DFT results

Q: What does r2SCAN+rVV10 give for SnReO₄Cl [Pmn2₁]?
A: The electron band mass is 3.30 mₑ.

Task: estimate the r²SCAN result for ordered Mg₀.₅Zn₀.₅Al [I4/mmm].
Answer: reflection dip wavelength λ_dip 720 nm and dip reflectivity R_dip 75 %

Task: estimate the r2SCAN+U+rVV10 result for Tl₄MnBr₆ [P4/mnc].
Answer: magnitude of the spin contribution to the manganese magnetic moment in the presence of SOC 4.53 Bohr magnetons

Q: What does r2SCAN+rVV10 give for Ca₂Ni [C2/m]?
A: The mean atoms-in-molecules (AIM) charge on Ca is 1.04 e and the mean atoms-in-molecules (AIM) charge on Ni is -2.07 e.

Task: estimate the r²SCAN result for CsPuWO₆ [Imma].
Answer: magnitude of the spin contribution to the plutonium magnetic moment in the presence of SOC 2.51 Bohr magnetons

Task: estimate the r2SCAN+rVV10 shifted to the HSE06 gap result for BiHg4S2Cl5 [P21].
Answer: refractive index extrapolated to infinite wavelength 2.28, electronic dielectric constant 5.18, real part of the complex refractive index at 589 nm 2.41, long-wavelength refractive-index anisotropy 0.172, optical birefringence at 589 nm 0.227 and ν_d 12

Q: What does r2SCAN+rVV10 give for Sr2Co3 [P-3m1]?
A: The C11 is 107 GPa, the C12 is 53.5 GPa, the C13 is 5.9 GPa, the C33 is 59.5 GPa, the C44 is 5.0 GPa and the C14 is -0.1 GPa.

Task: estimate the r2SCAN+rVV10 result for Tl₂InUS₄ [P2/m].
Answer: magnitude of the spin contribution to the uranium magnetic moment in the presence of SOC 2.16 Bohr magnetons and total m_s (with SOC) 2.58 μB per formula unit

Task: estimate the r²SCAN result for V₄Cr₃Al [P4/mmm].
Answer: magnetic polarization J 0.048 T and spin polarization at the Fermi level -51 %

Q: What does r²SCAN give for ScTa₄C₅ [R3̄m]?
A: The interband ε_2 at 3 eV is 9.1 and the interband ε_2 at 5 eV is 13.

Task: estimate the r²SCAN result for Y₃Cu₃Zn [C2/m].
Answer: Y 4d PDOS at E_F (states/eV/Y atom) 1.27, Cu 3d PDOS at E_F (states/eV/Cu atom) 0.092 and Zn 3d PDOS at E_F (states/eV/Zn atom) 0.011

Q: What does r2SCAN+U give for Zn2NiTeO6 [C2/c]?
A: The magnitude of C_Q(Ni) is 1.54 MHz, the frequency of the uppermost Ni NQR line is 0.825 MHz, the V_zz at the Te nucleus is 9.16 ×10²¹ V/m² and the asymmetry parameter η of the Te EFG tensor is 0.11.

Task: estimate the r²SCAN result for BiPd₂O₄ [I4₁/a].
Answer: ρλ along the worst axis 203 ×10⁻¹⁶ Ω m²

Q: What does r²SCAN give for Li3Cd2RhO6 [C2/m]?
A: The net magnetization is 0.00 Bohr magnetons per atom.

Task: estimate the r²SCAN result for LaFe₂Ga₂C [P4/mmm].
Answer: real part of the dielectric constant at a wavelength of 633 nm 2.0 and ε_2 at 633 nm 20

Q: What does r²SCAN give for CrCo₂Pd₉ [P4/mmm]?
A: The formation energy from the elements is -0.04 eV atom⁻¹.

Task: estimate the r2SCAN+rVV10 shifted to the HSE06 gap result for CsCuPSe₃ [P2₁/c].
Answer: 589 nm refractive index for polarization 29° off the c-axis 2.41, refractive index n along [010] at λ = 589 nm 2.52 and index of refraction at 589 nm along a principal axis tilted 41° from a 2.70

Q: What does r2SCAN+rVV10 give for Ac₂NSeBr [C2/m]?
A: The shortest Ac–N bond length is 2.46 Å, the shortest Ac–Se bond length is 3.09 Å and the shortest Ac–Br bond length is 3.23 Å.

Task: estimate the r²SCAN result for Ca₆PtAg₃ [P2₁/m].
Answer: Pt 5d orbital occupancy per atom 9.5, normalized first moment of the occupied Pt 5d projected density of states about E_F -2.99 eV, Ag 4d orbital occupancy per atom 9.9 and normalized first moment of the occupied Ag 4d projected density of states about E_F -5.17 eV

Q: What does r2SCAN+rVV10 give for Ca2LaInN [P4/mmm]?
A: The σ_abs/V for a small spherical nanoparticle in water at λ = 400–700 nm is 14 μm²/μm³ and the σ_abs/V for a small spherical nanoparticle in water at λ = 700–1350 nm is 9.2 μm²/μm³.

Task: estimate the r²SCAN result for BaAu₂In₂ [I4/mmm].
Answer: N(E_F) with SOC 0.62 per eV per atom

Task: estimate the r²SCAN result for Y2MnAgC [P4/mmm].
Answer: ⟨ε_2^inter⟩ (800–2500 nm) 23

Q: What does r²SCAN give for RhPd₂Zn₅ [I4/mmm] (remark: metallic, and in good metals electrons carry most of the heat)?
A: The bulk/shear modulus ratio is 2.64, the longitudinal sound velocity v_L is 4.86 km/s, the transverse sound velocity is 2.44 km/s, the average sound velocity is 2.74 km/s, the T_D is 340 K and the minimum lattice thermal conductivity κ_min is 0.94 W m-1 K-1.

Q: What does HSE06 give for monoclinic calcium carbide-III?
A: The computed smallest direct gap is 4.14 eV and the computed E_gap with SO coupling is 3.59 eV.

Q: What does r²SCAN give for SrPtO₃ [P6₃mc]?
A: The V/N is 14.5 Å^3/atom.

Task: estimate the r²SCAN result for SrMgGaAl₂ [Imm2].
Answer: C44 50.5 GPa, C55 53.6 GPa and C66 41.0 GPa

Q: What does r²SCAN give for BaNiSn₃ [Pmn2₁]?
A: The interband ε_2 at 3 eV is 12 and the interband ε_2 at 5 eV is 6.2.

Task: estimate the r²SCAN result for BaPd₂Sn [P6₃/mmc].
Answer: V/N 26.0 Å^3/atom

Q: What does r²SCAN give for Ba₂SrTcO₆ [P2₁/c]?
A: The ρλ along the worst axis is 587 ×10⁻¹⁶ Ω m² and the spin polarisation of the current is 100 %.

Task: estimate the r2SCAN+U result for Gd₂Cu(SeO₃)₄ [P2₁/c].
Answer: V_zz at the Gd nucleus 13.7 ×10²¹ V/m², asymmetry parameter η of the Gd EFG tensor 0.39, magnitude of C_Q(Gd) 422 MHz, frequency of the uppermost Gd NQR line 216 MHz, V_zz at the Cu nucleus -8.05 ×10²¹ V/m² and asymmetry parameter η of the Cu EFG tensor 0.15

Q: What does r²SCAN give for double perovskite Sr₂GdNbO₆?
A: The magnetic polarization J is 0.57 T.

Task: estimate the r2SCAN+rVV10 result for Rb2NaSrCl5 [Cmc21].
Answer: Rb 4p orbital occupancy per atom 6.0, occupied Rb 4p band center relative to the valence band maximum -8.38 eV, Cl 3p orbital occupancy per atom 5.8 and occupied Cl 3p band center relative to the valence band maximum -0.96 eV